Calculated properties

1. thermal ALD of Ru on Ru(0001) from Ru(hfac)2(CO)2, then NH3, doses: 10 Pa for 2 s then 100 Pa for 10 s, with 5 s purges, hfac: hexafluoroacetylacetonate: a mean-field microkinetic model on RPBE//rev-vdW-DF2 (worse than guessing on published processes) (remark: this model missed its lab check; the model has no sink for the precursor's carbon, so any that stays limits growth; no growth of Ru; that may be false, as this functional puts deposition too far uphill) net number of Ru atoms deposited per unit area per cycle at 100 °C 0.00 atoms/nm², net number of Ru atoms deposited per unit area per cycle at 200 °C 0.00 atoms/nm², net number of Ru atoms deposited per unit area per cycle at 300 °C 0.00 atoms/nm², net number of Ru atoms deposited per unit area per cycle at 400 °C 0.00 atoms/nm²